Computed values

When IrGe (iridium germanide) (No. 62) is calculated with DFT-r2SCAN, the Ge p partial density of states at the Fermi level is 0.153 per eV per atom of any kind.

We ran DFT-r2SCAN on GaGe2 (gallium germanide) (No. 44) and found that its Ge p partial density of states at the Fermi level is 0.250 per eV per atom of any kind.